Computed values

## cubic TiN (space group Fm-3m), randomly located nitrogen vacancy defects (V_N), concentration 6% on the nitrogen sublattice, 2.9 per 100 sites overall, frozen ions, orientationally averaged
LDA + Kubo-Greenwood on PBEsol geometries results
remark: not checked against measurements
residual resistivity ρ_0: 43.0 μΩ cm
residual electrical resistivity normalized by defect concentration: 15 μΩ cm per % of sites

## MgF2 (space group P42/mnm), cleavage on the (001) plane, rutile-type structure, cut between atomic planes 1.52 Å apart, with Mg and F outermost on both sides
DFT (r2SCAN) results
traction at a rigid opening displacement of 0.15 Å: 13.1 GPa
traction at a rigid opening displacement of 0.3 Å: 19.4 GPa
traction at a rigid opening displacement of 0.45 Å: 21.4 GPa
traction at a rigid opening displacement of 0.49 Å: 21.5 GPa
traction at a rigid opening displacement of 0.6 Å: 21.1 GPa
traction at a rigid opening displacement of 0.8 Å: 18.7 GPa

## pristine (010) facet of Pnma NiSi (smallest lattice constant b), F atom (in BF2; bonded to B; one of 2 alike) of reacted BF3 (split into BF2 (on Si) and F (on Si)), θ = 0.89 nm⁻²
r2SCAN ΔSCF on r2SCAN+rVV10 geometries results
remark: its lab check passed, but had no case like this; the thin slab distorts; the surface is metastable, as it has a lower form; other products may be lower
F 1s binding energy (referenced to the Fermi level, calibrated to one measured line): 686.37 eV

## amorphous In-Ga mixed oxide with a molar In-to-Ga ratio of 1:2, O atom (bonded to 2 In and 1 Ga; 3.09 Å from the defect) at an O vacancy (charge 0; the missing O was bonded to 1 In and 2 Ga; nearest metals Ga at 1.6 Å, Ga at 1.8 Å, In at 2.2 Å, Ga at 3.2 Å and Ga at 3.5 Å)
DFT (r2SCAN) results
remark: not checked against measurements; a learned potential made the glass; with the core hole its sign may differ
initial-state O 1s core-level shift (CLS) from the mean O binding energy in the defect-free film: -0.99 eV
initial-state chemical shift of the O 1s XPS binding energy from the same atom's defect-free value: 0.13 eV

## amorphous InGaZnO4 of low density (4.75 g/cm³), O atom (bonded to 2 In, 1 Ga and 1 Zn; to 1 In, 1 Ga and 1 Zn without the defect; 3.83 Å from the defect) at interstitial H (charge +1; as a hydroxyl; nearest metals Ga at 2.5 Å, Ga at 2.7 Å, In at 2.8 Å, Ga at 3.3 Å and Ga at 3.9 Å)
DFT (r2SCAN) results
remark: not checked against measurements; a learned potential made the glass; includes a lasting rearrangement of the glass; without the cell's charged background, about 0.2 eV higher per unit of positive charge; with the core hole its sign may differ
initial-state O 1s core-level shift (CLS) from the mean O binding energy in the defect-free film: 0.69 eV
initial-state chemical shift of the O 1s XPS binding energy from the same atom's defect-free value: 0.27 eV

## HfO2/SiO2 gate stack on Si(110), Hf atom (bonded to 5 O at 1.94 to 2.12 Å; 0.5 Å into the amorphous SiO2 from the SiO2/HfO2 interface nearest the channel's lower face) in a stack
HSE06 ΔSCF results
remark: atoms' shifts narrowly missed their lab check; one small model of the interface; a final state kept from drawing electrons into an empty level; the frozen core made Hf's shifts 21% too large in test molecules; includes this model's interface dipole
Hf 4f CLS vs. mean BE inside a-HfO2: -0.10 eV

## a-Ta2O5 with a surface OH coverage of 4.7 per nm², H2 adsorbed on a full inhibitor layer of acetic acid (bound by AcOH + OH* → C2H3O2* + H2O; 3.9 per nm²), slab cell with a surface area of 1.27 nm²
transition-state theory on HSE06-D3(BJ)//r2SCAN+rVV10 results
remark: r2SCAN+rVV10 missed its lab check on layers' densities and losses; one patch of a glass that a learned potential made; the reference surface relaxed to a lower form; the slab has a lower form
Arrhenius activation energy for molecular desorption (250 °C): 0.02 eV
log10 of the rate coefficient for molecular desorption in s⁻¹ at 150 °C: 12.6
log10 of the rate coefficient for molecular desorption in s⁻¹ at 250 °C: 12.7
log10 of the rate coefficient for molecular desorption in s⁻¹ at 350 °C: 12.7
log10 of the rate coefficient for molecular desorption in s⁻¹ at 450 °C: 12.7

## amorphous SiO2 with 4.1 OH per nm², carrying the product of O-H* + Mo(cht)(CO)3 → O-Mo(CO)3(cht·H)*, reaction Mo(CO)3(cht·H)* + H2 → MoH(CO)3* + cht·H2, 1.45 nm² cell, gas at 10 Pa
transition-state theory on r2SCAN+rVV10 results
remark: not checked against measurements; one patch of a glass that a learned potential made; the slab has a lower form
common logarithm of the net per-site reaction rate in s⁻¹ at 150 °C, competition from other reactions ignored: -10.3
common logarithm of the net per-site reaction rate in s⁻¹ at 250 °C, competition from other reactions ignored: -7.9
common logarithm of the net per-site reaction rate in s⁻¹ at 350 °C, competition from other reactions ignored: -6.3
common logarithm of the net per-site reaction rate in s⁻¹ at 450 °C, competition from other reactions ignored: -5.2